compound	space group	case	theory	remark	result
AgLiC2	P-6m2, no. 187	(11-20) surface plane, 5.6 Å thin film	DFT (PBEsol)	-	calculated VBM–CBM gap 1.75 eV
CuLaBaO4	I4mm, no. 107	Zn incorporated on the Cu sublattice, 1 in every 5 substituted	DFT (r2SCAN)	-	length of lattice vector a 3.897 Å; lattice constant c 13.02 Å; ⟨d⟩ from the doped site to its 6 NNs 2.077 Å; relative change in mean atomic volume 0.651 %
YPd6Bi	P4/mmm	-	DFT (r2SCAN)	-	cell volume per atom 17.2 Å3/atom
ZrFeRhGa	F-43m	neutral Zr-on-Ga antisite, 32-atom cell, from the pure elements	DFT (PBEsol)	-	defect formation enthalpy ΔH_f 1.09 eV
Mg2CdZnS4	Cm	(010) surface, 4.0 Å film	DFT (PBEsol)	-	surface energy σ 0.44 J/m^2
SrAu3Ga	P4/nmm	-	DFT (PBEsol)	-	calculated VBM–CBM gap 0.00 eV
thallium cobalt trichloride	P63/mmc, no. 194	(10-10) surface plane, 5.9 Å thin film	DFT (PBEsol)	-	surface energy σ 0.08 J/m^2
rock-salt PbTe	Fm-3m	Ti substituting for Pb, 1 in 16	DFT (r2SCAN)	doubtful: the run may have ended in a false, metastable or unconverged electronic or spin state	energy of substitution 0.58 eV
Pt2ScY	Fm-3m, no. 225	Mn incorporated on the Sc sublattice, 1 in every 8 substituted	DFT (r2SCAN)	-	electronic DOS in a window of about ±0.4 eV centered on the Fermi energy 0.520 states/eV per atom; spin polarisation near the Fermi level -1.63 %; total spin magnetic moment of the cell 4.812 μ_B; largest local spin magnetic moment μ_spin 4.566 μ_B
ZrAuAgK2S4	C222, no. 21	-	PET-OMat-S (machine-learned potential)	-	cell volume per atom 27.0 Å3/atom
Sc3IrGa2Al3	P-62m	(10-10) surface, 17.2 Å film	PET-OMat-S (machine-learned potential)	-	surface energy σ 1.45 J/m^2
iron dinitride	Pnnm, no. 58	(010) surface plane, 9.1 Å thin film	DFT (LDA)	-	electronic DOS in a window of about ±0.2 eV centered on the Fermi energy 0.685 states/eV per atom; spin polarisation near the Fermi level -7.39 %; largest local spin magnetic moment μ_spin 0.831 μ_B
La3P2	R-3m	(11-20) surface, 8.3 Å film	WC	-	electronic DOS in a window of about ±0.2 eV centered on the Fermi energy 1.004 states/eV per atom
lithium cadmium borate	P-1, no. 2	(110) surface plane, 8.8 Å thin film	hybrid DFT (HSE06)	-	valence band maximum below the vacuum level 6.26 eV
RhLaGe	I41md, no. 109	(110) surface plane, 4.6 Å thin film	HISS+SOC	doubtful: it includes the strain energy of another functional's geometry	surface energy σ 1.11 J/m^2
VMnInF6	P312, no. 149	neutral interstitial F, 27-atom supercell	DFT (r2SCAN)	-	calculated max. energy gap near E_F 0.884 eV; calculated E_LUMO − E_HOMO 0.000 eV
Mn2RhVSe8	P-1, no. 2	-	BEEF-vdW	-	electronic DOS in a window of about ±0.4 eV centered on the Fermi energy 0.530 states/eV per atom; spin polarisation near the Fermi level 34.67 %; largest local spin magnetic moment μ_spin 2.983 μ_B
AgNiCaGe	P4/nmm, no. 129	(100) surface plane, 5.9 Å thin film	DFT (r2SCAN)	-	⟨d_NN⟩ 2.555 Å; separation of the film's two opposite outermost atomic planes 5.125 Å; minimum nearest-neighbour distance 2.281 Å
Al2InTlRh8Sc4	I4/mmm, no. 139	-	DFT (PBEsol)	-	cell volume per atom 15.4 Å3/atom
CuNi6Pt	P4/mmm, no. 123	-	DFT (r2SCAN)	-	total magnetic moment per atom 0.59 μB per atom
NbCu3SeTe3	R3m, no. 160	Bi incorporated on the Se sublattice, 1 in every 4 substituted	MACE-MPA-0 (machine-learned potential)	-	energy of substitution 2.06 eV
ordered Re3Fe3Al0.5Ga1.5	Fmm2, no. 42	-	PET-OMat-S (machine-learned potential)	-	bulk modulus B_0 195 GPa
americium oxychloride	P4/nmm, no. 129	(100) surface plane, 5.9 Å thin film	DFT (PBEsol)	-	total magnetic moment per atom 2.00 μB per atom
chalcopyrite-type CuPN2	-	vanadium incorporated on the P sublattice, 1 in every 10 substituted	DFT (r2SCAN)	-	energy of substitution -1.44 eV
ordered In0.4Ga0.6As0.6Sb0.4	Imm2, no. 44	(100) surface plane, 6.3 Å thin film	DFT (PBEsol)	-	surface energy σ 0.55 J/m^2
ordered Zr0.25Ti0.75Ni2	Immm, no. 71	-	DFT (r2SCAN)	-	ΔE_f -0.36 eV/atom
Mn2NiO8	-	Ru substituting for Mn in a sheet, 1 in 6	GAM	-	total spin magnetic moment of the cell 5 μ_B; largest local spin magnetic moment μ_spin 1.288 μ_B
ZnCaAs	C2/m, no. 12	(001) surface plane, 12.7 Å thin film	DFT (PBEsol)	-	E_vac − E_CBM 2.69 eV
NiPd2	I4/mmm, no. 139	-	MEAM (force field)	-	elastic modulus C44 82.65 GPa; Poisson's ratio (Hill) 0.358; polycrystalline longitudinal elastic wave velocity v_l 4.939 km s⁻¹; polycrystalline transverse sound velocity 2.322 km s⁻¹; θ_D from elastic constants 325.6 K
Ti3Si5C8	R3m, no. 160	Ge incorporated on the C sublattice (site 5 of 8), with 3.12% germanium	DFT (r2SCAN)	-	calculated E_LUMO − E_HOMO 0.000 eV
RuCrNbTa	-	slab model of the (110) surface, approx. thickness 11 Å, V instead of the outermost Cr	DFT (PBEsol)	-	⟨d_NN⟩ 2.626 Å; separation of the outermost nuclei along the surface normal 8.850 Å; minimum distance d_min from a substitution site to any atom in the rest of the slab 2.614 Å
CaAu4Cd2	I4/mmm	(100) surface, 3.5 Å film	v2-sregTM	-	WF 4.84 eV